1. gas-phase dissociation SbH2(NHMe)⁻ → SbH2 + NHMe⁻: ωB97M-V//ωB97X-D3(BJ) (remark: not checked against measurements; the ion is at best metastable) energy of dissociation at 0 K 1.54 eV
2. NiP$_3$ [Im$\bar{3}$]: r2SCAN+rVV10//rev-vdW-DF2 (remark: not checked against measurements) E$_f$ (from solid Ni and black phosphorus) -0.35 eV/atom
3. Sc at the (10-12)[1-210] symmetric tilt grain boundary in hcp Ru, substituting for Ru, 5.84 solute atoms per nm²: r2SCAN + Landauer transport (remark: this method missed its lab check on pure metals' clean boundaries; may not be converged) segregation-induced change in GB specific resistance 0.118 fΩ m², specific resistance (resistance × area) 0.663 fΩ m², mean electron reflection probability 53.6 %, Landauer conductance per unit cross-sectional area 0.8084 ×10¹⁵ S/m²
4. SiH$_3$I* → SiH$_2$I* + H* on the Si-terminated CoSi$_2$(111) surface: RPBE//rev-vdW-DF2 (remark: the saddle is mainly another motion than the bond's breaking) saddle-point energy with respect to the gaseous reactant 0.54 eV
5. AuAl [P2$_1$/m], Au monovacancy (VAu), Wyckoff multiplicity 2, site symmetry m, lowest such form found, β = 92°: PBEsol + dilute-defect thermodynamics (remark: the same calculation in r2SCAN missed its lab check on diffusion in compounds) Arrhenius formation energy at 300 °C at exact stoichiometry 0.91 eV, apparent defect formation energy at 300 °C, 0.2 at.% excess Al 0.42 eV, apparent defect formation energy at 300 °C, 0.2 at.% excess Au 1.39 eV
6. wurtzite AlN [P63mc], interstitial Li, charge +1, no free-carrier scattering, 1e20 defects/cm³: PBEsol (partly with r2SCAN force constants) + T-matrix and Boltzmann transport (remark: the same calculation in r2SCAN missed its lab check on dopants that give free carriers; the defect's scattering is probably a little low) ⟨τ$_{ph}$-def⁻¹⟩ at 2 THz (IFC perturbation only) 0.12 ns⁻¹, ⟨τ$_{ph}$-def⁻¹⟩ at 3 THz (IFC perturbation only) 0.65 ns⁻¹, ⟨τ$_{ph}$-def⁻¹⟩ at 4 THz (IFC perturbation only) 2.1 ns⁻¹, ⟨τ$_{ph}$-def⁻¹⟩ at 6 THz (IFC perturbation only) 15 ns⁻¹, ⟨τ$_{ph}$-def⁻¹⟩ at 8 THz (IFC perturbation only) 68 ns⁻¹, ⟨τ$_{ph}$-def⁻¹⟩ at 12 THz (IFC perturbation only) 55 ns⁻¹
7. a-Si$_3$N$_4$ with 4.3 NH$_2$/nm² and 4.3 NH/nm², reaction SiMe2Cl2 → SiC2H6Cl* + Cl* (SiMe2Cl2 = dichlorodimethylsilane), in-plane cell area 1.16 nm², pressure of the gas 10 Pa: transition-state theory on r2SCAN+rVV10 (remark: this method missed its lab check on sticking probabilities; its edge-sharing tetrahedra may be unusually reactive; one patch of a glass that a learned potential made; the slab has a lower form; with estimated vibrations) log10(A / s⁻¹) for the reaction from the adsorbed state at 250 °C 12.4, decadic logarithm of the rate coefficient in s⁻¹ for reaction out of the adsorbed state at 250 °C 4.6
8. LuPdIn [P$\bar{6}$2m], (11$\bar{2}$0) single crystal, in-plane transport perpendicular to [0001], fully diffuse surface scattering (p = 0): r2SCAN + a Boltzmann size-effect model (remark: not checked against measurements; its bulk resistivity comes from a calculation that missed its lab check; the phonons aren't converged) 295 K resistivity of a square nanowire, 5 nm × 5 nm cross-section 98.5 μΩ·cm, 295 K resistivity of a square nanowire, 10 nm × 10 nm cross-section 76.6 μΩ·cm, 295 K resistivity of a square nanowire, 20 nm × 20 nm cross-section 65.8 μΩ·cm